Simulation summary

According to HSE06, substitutional In on the Ag site (In_Ag) in TiAg2 in P6/mmm (1/18 substitution) (remark: doubtful: the cells may differ in a second way, such as a distortion that only some of them made, so their differences needn't come from the stated change) has a substitution energy of -0.97 eV. According to SevenNet-l3i5 (machine-learned potential), NiInSn in F-43m has a VRH shear modulus G of 23.53 GPa, a VRH-averaged elastic modulus E of 64.19 GPa, a mixing energy relative to NiSn2 and NiIn2 in the Fm-3m structure of -44.32 meV per atom, a VRH Poisson's ratio of 0.364, a longitudinal sound velocity vl (polycrystalline) of 3.716 km/s and an aggregate shear-wave velocity VS of 1.717 km/s. According to r2SCAN+rVV10, substitutional Re on the Mo site (Re_Mo) (8-fold site) in a sheet of MoSTe (1/12 substitution) has a work function of 4.21 eV. According to PBEsol, a neutral Si vacancy defect (Vac_Si) (site 1 of 2) in LuSi2NbO8 in I-4 (60-atom simulation cell, with respect to the elemental phases) has an E_form of 12.79 eV.